Calculated properties

Task: estimate the SOGGA result for Sc substituting for vanadium in CrVO4-type InVO₄ (substitution level 1/6).
Answer: total spin moment m_s of the cell 2.001 μB and maximum spin magnetic moment on a single atom 0.643 μB

Q: What does DFT-PBEsol give for a Sc₂Ni₂Zn(010) slab (Immm, no. 71) (7.7 Å slab)?
A: The average DOS within approximately ±0.2 eV of the Fermi level is 0.957 states/eV per atom.

Q: What does r²SCAN+SOC give for a neutral Sr-site vacancy (site 2 of 3) in Sr₇Au₃ (P6₃mc, no. 186) (40-atom host supercell)?
A: The average DOS within approximately ±0.4 eV of the Fermi level is 0.762 states/eV per atom.

Task: estimate the optB88-vdW result for a Mg₂SiO₄(010) slab (Fddd, no. 70) (7.0 Å slab).
Answer: ionization energy 7.39 eV